First-principles data

Calculations on As1 Ge1 N3 (P2_1) with HSE06 yield a κL along the highest-κL direction (BTE, HSE06, 300 K) of 50.38 W/m·K. Calculations on Al1 N2 Y1 (Pmc2_1) with HSE06 yield a κL along the highest-κL direction (BTE, HSE06, 300 K) of 31.34 W/m·K. Calculations on Ba1 Ge1 Se4 Zn1 (Ama2) (temperature: 300, grain: 20) with HSE06 yield a κL along the highest-κL direction (BTE, HSE06, 300 K) of 1.90 W/m·K, a mean lattice contribution to the thermal conductivity at room temperature with all elements monoisotopic (Boltzmann equation, HSE06) of 1.60 W/m·K, a τ_4ph⁻¹/τ_tot⁻¹ for heat-carrying phonons at room temperature (HSE06, Boltzmann equation) of 6.3 %, a Λ at κ_cum/κL = 0.5 (HSE06 phonon BTE, 300 K) of 31.6 nm, a HSE06 lattice thermal conductivity in the a direction at room temperature from the phonon BTE of 1.06 W/m·K and a lattice thermal conductivity along the b axis at room temperature from the Boltzmann transport equation with HSE06 of 1.90 W/m·K. Calculations on kesterite Ag2ZnGeS4 with HSE06 yield a κL along the highest-κL direction (BTE, HSE06, 300 K) of 1.15 W/m·K. With HSE06, we obtain for Al3 Cu1 P2 Se2 (P-4m2) a κL along the highest-κL direction (BTE, HSE06, 300 K) of 10.73 W/m·K. Calculations on greenockite (CdS) (temperature: 300) with HSE06 yield a κL along the highest-κL direction (BTE, HSE06, 300 K) of 17.77 W/m·K, a mean lattice contribution to the thermal conductivity at room temperature with all elements monoisotopic (Boltzmann equation, HSE06) of 17.49 W/m·K, a τ_4ph⁻¹/τ_tot⁻¹ for heat-carrying phonons at room temperature (HSE06, Boltzmann equation) of 30.4 %, a Λ at κ_cum/κL = 0.5 (HSE06 phonon BTE, 300 K) of 193.9 nm, a HSE06 lattice thermal conductivity in the a direction at room temperature from the phonon BTE of 16.17 W/m·K and a lattice thermal conductivity along the b axis at room temperature from the Boltzmann transport equation with HSE06 of 16.17 W/m·K. Experimentally, it has a thermal conductivity of 14 W/(m K) (greenockite, in the basal plane). Calculations on Mg2InSbN4 (Pmn21) with HSE06 yield a κL along the highest-κL direction (BTE, HSE06, 300 K) of 62.60 W/m·K. With HSE06, we obtain for Au2 Ge1 O3 (Cmc2_1) (temperature: 300) a κL along the highest-κL direction (BTE, HSE06, 300 K) of 5.38 W/m·K, a mean lattice contribution to the thermal conductivity at room temperature with all elements monoisotopic (Boltzmann equation, HSE06) of 4.84 W/m·K, a τ_4ph⁻¹/τ_tot⁻¹ for heat-carrying phonons at room temperature (HSE06, Boltzmann equation) of 14.6 %, a Λ at κ_cum/κL = 0.5 (HSE06 phonon BTE, 300 K) of 22.6 nm, a HSE06 lattice thermal conductivity in the a direction at room temperature from the phonon BTE of 5.38 W/m·K and a lattice thermal conductivity along the b axis at room temperature from the Boltzmann transport equation with HSE06 of 4.57 W/m·K. With HSE06, we obtain for stannite Cu2CdSiTe4 (I-42m) a κL along the highest-κL direction (BTE, HSE06, 300 K) of 4.97 W/m·K. With HSE06, we obtain for ordered Mg0.75Zn0.25Te (I-42m) (temperature: 300, grain: 20) a κL along the highest-κL direction (BTE, HSE06, 300 K) of 12.09 W/m·K, a mean lattice contribution to the thermal conductivity at room temperature with all elements monoisotopic (Boltzmann equation, HSE06) of 12.46 W/m·K, a τ_4ph⁻¹/τ_tot⁻¹ for heat-carrying phonons at room temperature (HSE06, Boltzmann equation) of 17.5 %, a Λ at κ_cum/κL = 0.5 (HSE06 phonon BTE, 300 K) of 243.1 nm, a HSE06 lattice thermal conductivity in the a direction at room temperature from the phonon BTE of 12.09 W/m·K and a lattice thermal conductivity along the b axis at room temperature from the Boltzmann transport equation with HSE06 of 12.09 W/m·K. Calculations on I1 O1 Tm1 (P4/nmm) (temperature: 300) with HSE06+D3 yield a κL along the highest-κL direction (BTE, HSE06, 300 K) of 9.34 W/m·K, a mean lattice contribution to the thermal conductivity at room temperature with all elements monoisotopic (Boltzmann equation, HSE06) of 6.54 W/m·K, a τ_4ph⁻¹/τ_tot⁻¹ for heat-carrying phonons at room temperature (HSE06, Boltzmann equation) of 10.8 %, a Λ at κ_cum/κL = 0.5 (HSE06 phonon BTE, 300 K) of 14.5 nm, a HSE06 lattice thermal conductivity in the a direction at room temperature from the phonon BTE of 9.34 W/m·K and a lattice thermal conductivity along the b axis at room temperature from the Boltzmann transport equation with HSE06 of 9.34 W/m·K. Calculations on Be1 Hg1 Te2 (I-42d) with HSE06 yield a κL along the highest-κL direction (BTE, HSE06, 300 K) of 2.38 W/m·K and a relative increase in HSE06 κph at room temperature with all elements monoisotopic of 0.64 %. With HSE06, we obtain for As1 Ga1 S1 Zn1 (R3m) a κL along the highest-κL direction (BTE, HSE06, 300 K) of 20.15 W/m·K. Calculations on Ca2 N2 Zn1 (I4/mmm) (temperature: 300) with HSE06 yield a κL along the highest-κL direction (BTE, HSE06, 300 K) of 13.84 W/m·K, a mean lattice contribution to the thermal conductivity at room temperature with all elements monoisotopic (Boltzmann equation, HSE06) of 12.30 W/m·K, a τ_4ph⁻¹/τ_tot⁻¹ for heat-carrying phonons at room temperature (HSE06, Boltzmann equation) of 6.4 %, a Λ at κ_cum/κL = 0.5 (HSE06 phonon BTE, 300 K) of 27.9 nm, a HSE06 lattice thermal conductivity in the a direction at room temperature from the phonon BTE of 10.32 W/m·K and a lattice thermal conductivity along the b axis at room temperature from the Boltzmann transport equation with HSE06 of 10.32 W/m·K. With HSE06, we obtain for Ag1 O8 Pd6 Tb1 (Pm-3) a κL along the highest-κL direction (BTE, HSE06, 300 K) of 13.31 W/m·K and a relative increase in HSE06 κph at room temperature with all elements monoisotopic of 4.1 %. With HSE06, we obtain for Ag2 Cd1 Ge1 Te4 (I-4) (temperature: 300) a κL along the highest-κL direction (BTE, HSE06, 300 K) of 1.30 W/m·K, a mean lattice contribution to the thermal conductivity at room temperature with all elements monoisotopic (Boltzmann equation, HSE06) of 1.26 W/m·K, a τ_4ph⁻¹/τ_tot⁻¹ for heat-carrying phonons at room temperature (HSE06, Boltzmann equation) of 23.9 %, a Λ at κ_cum/κL = 0.5 (HSE06 phonon BTE, 300 K) of 82.3 nm, a HSE06 lattice thermal conductivity in the a direction at room temperature from the phonon BTE of 1.23 W/m·K and a lattice thermal conductivity along the b axis at room temperature from the Boltzmann transport equation with HSE06 of 1.23 W/m·K.